1. trigonal lithium americium arsenide (Li3AmAs2) (space group No. 164): r2SCAN computed band gap including spin-orbit coupling 0.00 eV